Computed values

Task: estimate the DFT-PBEsol result for In2PbBr6 in R3.
Answer: bulk modulus B 10 GPa

Q: What does DFT-PBEsol give for Mg4HgSeTe4 in I-4?
A: The atomic volume is 32.0 Å3/atom.

Task: estimate the PET-MAD-S 1.6 (machine-learned potential) result for Ag2CdThTe4 in P2/m.
Answer: lowest q = 0 optical phonon frequency ν_opt (minus sign if imaginary) -27.89 cm^-1

Task: estimate the DFT-PBEsol result for In2Al3Sb5 in R-3m.
Answer: formation energy per atom 0.01 eV per atom

Q: What does hybrid DFT (HSE06) give for HfPdCuSn in F-43m?
A: The formation energy per atom is -0.54 eV per atom.

Task: estimate the hybrid DFT (HSE06) result for Ag2Pd3Zn in P4/mmm.
Answer: lowest q = 0 optical phonon frequency ν_opt (minus sign if imaginary) 79.47 cm^-1

Q: What does DFT-PBEsol give for CaLuSeS in R3m?
A: The theoretical VBM–CBM gap is 0.00 eV.

Task: estimate the LDA (VWN) result for NaTbO2 in I4_1/amd (under biaxial strain of -0.5% in the (001) plane).
Answer: largest local spin magnetic moment μ_spin 5.887 μB

Task: estimate the DFT (r2SCAN) result for MgZnSSe in P6_3mc.
Answer: lowest q = 0 optical phonon frequency ν_opt (minus sign if imaginary) 38.59 cm^-1, directionally averaged lattice thermal conductivity κL at 300 K 14.94 W/(m·K), κL (⊥ c, 300 K) 17.14 W/(m·K), lattice contribution to the c-axis thermal conductivity at 300 K 10.52 W/(m·K) and average lattice thermal conductivity of the isotopically pure crystal at 300 K 15.67 W/(m·K)

Q: What does DFT-PBEsol give for RhAg in P-3m1 (on the lattice of RhPd)?
A: The density of states N(E) averaged over approximately EF ± 0.2 eV is 1.036 states/eV per atom, the mean Fermi speed is 3.539 10⁵ m/s, the isotropically averaged Drude plasma energy is 6.046 eV, the Drude plasma frequency for light polarized in the basal plane is 6.386 eV, the c-axis Drude plasma frequency is 5.302 eV and the mean ρ0 × λ over crystal directions is 7.708 10⁻¹⁶ Ω m².

Q: What does DFT-PBEsol give for SnGeSiO6 in P312 (-4.5% biaxial strain in the (0001) plane)?
A: The total (electronic + ionic) dielectric constant is 11.4.

Q: What does rVV10 give for ScZnAlO4 in R3m?
A: The me* is 0.39 mₑ.

Task: estimate the optB88-vdW result for In5NAs3Sb in R3m (remark: doubtful: it includes the strain energy of another functional's geometry).
Answer: formation energy per atom 0.02 eV per atom

Q: What does hybrid DFT (HSE06) give for ScTiCu4In2 in P4/mmm?
A: The theoretical VBM–CBM gap is 0.00 eV.

Q: What does PET-OMat-S (machine-learned potential) give for FeWF6 in Fm-3m?
A: The longitudinal sound velocity vl (polycrystalline) is 4.907 km s⁻¹, the polycrystalline transverse sound velocity is 2.241 km s⁻¹ and the θD from elastic constants is 290.5 K.

Q: What does LMBJ give for Rb2MnI4 in I4/mmm?
A: The magnetization M is 0.00 μB per atom.

Q: What does r²SCAN+SOC give for Ta3Mo2WB6 in C2?
A: The atomic volume is 10.7 Å3/atom.

Q: What does DFT (r2SCAN) give for Ti3Pt2PdCu2Al in Amm2?
A: The atomic volume is 14.6 Å3/atom.

Q: What does WC give for BiAlO3 in P4mm (pressure: 10 GPa)?
A: The atomic volume is 10.3 Å3/atom.

Task: estimate the r²SCAN+D3(BJ)-ATM result for YInV2O8 in I-4 (remark: doubtful).
Answer: me* 2.32 mₑ

Q: What does r²SCAN+D3(BJ) give for La3LuO6 in P3m1 (+3.6% [0001] uniaxial strain) (remark: without LO-TO splitting)?
A: The top zone-centre optical mode is 538 cm^-1.

Task: estimate the DFT (r2SCAN) result for ScGaAl2N4 in P3m1 (-1.5% [0001] uniaxial strain, lateral dimensions fixed).
Answer: ΔE vs. the undeformed cell 2.805 meV per atom and uniaxial normal stress (compression negative) -4.837 GPa

Task: estimate the DFT-PBEsol result for In4GaAsBi4 in Imm2 (remark: doubtful; metallic, and in good metals electrons carry most of the heat; the lattice part leaves out scattering by electrons, so may be too high).
Answer: directionally averaged lattice thermal conductivity κL at 300 K 1.891 W/(m·K) and average lattice thermal conductivity of the isotopically pure crystal at 300 K 1.892 W/(m·K)

Task: estimate the DFT (r2SCAN) result for NiCo2Sn2 in P3m1.
Answer: ρ(300 K) 19.5 μΩ·cm